Calculated properties

compound  symmetry  theory  result
La2S6O21  P-1  r²SCAN shifted to the HSE06 gap  RI at 589 nm (38° from the c axis) 1.60; refractive index at 589 nm in a direction 30° from the a axis 1.60; RI (λ = 589 nm, close to the ac-plane normal) 1.61
MgHf2Rh2  P4/mbm  DFT (r2SCAN)  modulus of rigidity 44.5 GPa; Young modulus 121 GPa; lateral contraction ratio ν 0.36; crystal density 10.6 g cm⁻³; bulk modulus under hydrostatic loading 143 GPa; universal anisotropy index (5G_V/GR + KV/KR − 6) 0.53
Sr₂LaV₃O₉  C2/m  hybrid DFT (HSE06)  maximum absolute site-projected moment within V spheres 1.38 μ_B
BiSbP  P1̄  r²SCAN+rVV10  Bi 6s PDOS at EF (states/eV/Bi atom) 0.024; Bi 6p PDOS at EF (states/eV/Bi atom) 0.18; Sb 5s PDOS at EF (states/eV/Sb atom) 0.035; Sb 5p PDOS at EF (states/eV/Sb atom) 0.16; P 3p PDOS at EF (states/eV/P atom) 0.080
ZrNiAg  P4/nmm  DFT (r2SCAN)  product of resistivity and electron mean free path along the least favourable axis 24.2 ×10⁻¹⁶ Ω m²
KNd₂NbO₆  C2/m  DFT (r2SCAN)  effective hole mass parallel to b 1.5 m₀; effective mass of holes at 4° to the bc-plane normal 2.3 m₀; valence-band hole effective mass at an angle of 4° to c 15 m₀
ZrTi₂Co  Cmcm  DFT (r2SCAN)  interband imaginary permittivity ε″ at 3 eV 19; interband imaginary permittivity ε″ at 5 eV 8.3
La₆Mg₂₃As  Fm3̄m  DFT (r2SCAN)  elastic stiffness constant C11 58.8 GPa; elastic stiffness constant C12 31.5 GPa; elastic stiffness constant C44 31.8 GPa
CrNiSi  Pnma  DFT (r2SCAN)  Cr 3d PDOS per atom integrated over occupied states 5.1; normalized first moment of the occupied Cr 3d projected density of states about EF -2.27 eV; Ni 3d PDOS per atom integrated over occupied states 8.9; normalized first moment of the occupied Ni 3d projected density of states about EF -2.77 eV; Si 3p PDOS per atom integrated over occupied states 3.1; normalized first moment of the occupied Si 3p projected density of states about EF -4.26 eV
Cs₂KTlCl₆  Fm3̄m  r²SCAN+rVV10  Tl 6p PDOS per atom integrated over occupied states 1.4; Cl 3p PDOS per atom integrated over occupied states 5.6; occupied Cl 3p band centre relative to the VBM -0.79 eV
Hg₂(H₄TeO₆)(H₆TeO₆)·2H₂O  P1̄  r²SCAN+rVV10  elastic stiffness constant C44 21.6 GPa; elastic stiffness constant C55 11.5 GPa; elastic stiffness constant C66 14.9 GPa; elastic stiffness constant C14 2.2 GPa; elastic stiffness constant C15 4.7 GPa; elastic stiffness constant C16 -5.8 GPa
sinnerite (Cu₆As₄S₉)  -  DFT (r2SCAN)  electron effective mass at 20° from the normal to the ac plane 0.46 m₀; effective mass mn* for electrons 6° away from [101̄] 1.3 m₀; effective mass mn* for electrons 14° away from [11̄1] 5.5 m₀